Simulation summary

1. Ni7Fe [No. 123]: DFT-r2SCAN lattice constant a 4.957 Å, lattice constant c 3.476 Å
2. FeNaS2O8 [No. 12], neutral S vacancy defect, 36-atom supercell, referenced to the pure elements: GAM (remark: not the ground state; doubtful: it includes the strain energy of another functional's geometry) defect formation energy 7.95 eV
3. Ni2Co6Fe, film with its surfaces parallel to the (001) planes, approximately 10 Å thick, indexed in the unit cell of the ordered structure: DFT-r2SCAN work function 4.46 eV
4. (010) K2HOCl surface [No. 11], thickness t = 8.3 Å: DFT-HSE06 surface energy 0.26 J/m²
5. ScGe2 [No. 63], As-on-Ge substitution (next to 2 Ge and 6 Sc), site fraction 1/36: DFT (LDA) (remark: doubtful) density of states within about 0.4 eV of the Fermi level 0.394 states/eV per atom
6. TiNb [P4/mmm], (110) surface, 9.7 Å film: HSE12 (remark: doubtful: it includes the strain energy of another functional's geometry) surface energy 2.30 J/m²
7. Ni4Ti3Ge2Si2 [No. 12], Pd-on-Ni substitution, site fraction 1/12: DFT-PBEsol substitution energy 0.32 eV
8. (11-20) Be2LiNaAs2 surface [No. 164], thickness t = 7.6 Å: DFT-PBEsol calculated band gap 1.37 eV
9. (110) CdKRbO2 surface [No. 107], thickness t = 11.3 Å: DFT-HSE06 calculated band gap 3.02 eV
10. PbPoMnO6 [P312], neutral O interstitial, 27-atom cell: DFT-HSE06 calculated gap between filled and empty levels 1.044 eV, net spin moment of the cell 11 μB, largest spin moment on one atom 2.926 μB
11. Sn3Au4Ba2Sb [No. 21], Ag-on-Au substitution (site 1 of 3), site fraction 1/12: PET-OMat-S (machine-learned potential) substitution energy 0.46 eV
12. Co2Pt2SiGe [No. 99], Al-on-Si substitution, site fraction 1/4: DFT-HSE06 density of states within about 0.4 eV of the Fermi level 0.181 states/eV per atom, spin polarisation near the Fermi level -34.39 %, net spin moment of the cell 8.736 μB, largest spin moment on one atom 1.644 μB